Simulation summary

## cubic Rh-Al compound RhAl (space group Pm-3m), Si randomly substituted for Al, 6.1 per 100 lattice sites, or 12% of the Al sites
PBEsol results
density: 8.25 g/cm3
volume change relative to the perfect crystal with the same number of lattice sites (uncertainty at least 0.5 percentage points): -0.2 %

## Pca2₁ Hf0.5Zr0.5O2 with 12.5% Pr on cation sites, compensated by vacancies on 3.12% of O sites, stress-free, one quasi-random Hf14Zr14Pr4O62 cell
r2SCAN+rVV10 results
density: 7.947 g/cm3
effective polar-mode frequency: 283 cm^-1

## cubic Mo (space group Im-3m), F randomly substituted for Mo, 6.0 per 100 lattice sites
PBEsol results
remark: many defects may have changed form on relaxing
density: 10.0 g/cm3
volume change relative to the perfect crystal with the same number of lattice sites (uncertainty at least 0.5 percentage points): -0.7 %

## Al (space group Fm-3m), randomly placed Zn atoms on Al sites, 25.0 per 100 lattice sites
PBEsol results
density: 3.85 g/cm3
volume change relative to the perfect crystal with the same number of lattice sites (uncertainty at least 0.5 percentage points): -2.8 %